Q: What does r2SCAN give for amorphous Al2O3–K2O–SiO2 (47.5 mol% Al2O3, 22 mol% K2O, 30.5 mol% SiO2) (remark: a learned potential made the glass)?
A: The static dielectric constant is 6.80.

Task: estimate the r²SCAN+rVV10 result for amorphous La2O3–HfO2–Ta2O5 (41.3 mol% La2O3, 41.3 mol% HfO2, 17.5 mol% Ta2O5) (remark: a learned potential made the glass).
Answer: density 7.335 g/cm³, Young's modulus 94.9 GPa, mean coordination of the cations 6.48, mean bond length 2.297 Å and formation energy -3.62 eV/atom

Q: What does r²SCAN+rVV10 give for amorphous Si42As22S36 (at.%) (remark: a learned potential made the glass)?
A: The density is 2.619 g/cm³, the Young's modulus is 35.5 GPa, the mean coordination is 3.06, the mean bond length is 2.280 Å and the formation energy is -0.275 eV/atom.

Q: What does r²SCAN with HSE06's shift give for amorphous As43Sb10Te30Se17 (at.%) (remark: a learned potential made the glass; this method failed a lab check: Tauc gap, between like materials)?
A: The theoretical Tauc gap is 0.774 eV.

Task: estimate the HSE06 result for amorphous As16Se84 (at.%) (remark: a learned potential made the glass).
Answer: theoretical gap without tail states 2.10 eV

Q: What does r²SCAN with HSE06's shift give for amorphous ZrO2-SiO2-HfO2 (molar ratio 63:29:8) (remark: a learned potential made the glass)?
A: The theoretical Tauc gap is 5.31 eV and the refractive index at 633 nm is 1.984.

Q: What does r²SCAN with HSE06's shift give for amorphous In2O3–ZnO–Al2O3 (27.9 mol% In2O3, 52.9 mol% ZnO, 19.1 mol% Al2O3) (remark: a learned potential made the glass)?
A: The refractive index at 633 nm is 1.960.

Task: estimate the r²SCAN+rVV10 result for amorphous HfO2–ZrO2–BaO (46 mol% HfO2, 29 mol% ZrO2, 25 mol% BaO) (remark: a learned potential made the glass).
Answer: density 6.894 g/cm³, Young's modulus 91.0 GPa, mean coordination of the cations 6.40, mean bond length 2.302 Å and formation energy -3.61 eV/atom